Calculated properties

Compound & Symmetry & System & Theory & Mean tensile surface stress (τ$_{11}$ + τ$_{22}$)/2 [N/m] \\
\hline
zirconium(III) iodide & #193 & (10$\bar{1}$0) face, I-terminated, with ZrI beneath & r²SCAN+rVV10 & 0.0 \\
tetragonal barium metatitanate & - & (210) face, terminated by a half-occupied layer of BaO, with TiO$_2$ beneath & r2SCAN & -0.5 \\
YPd3S4 & Pm-3n & (100) surface, ending in half a plane of YPd2 over PdS4 & r2SCAN & -0.4 \\
iron monoboride & #63 & (001) face, terminated by a half-occupied layer of FeB, with FeB beneath & r2SCAN & 2.5 \\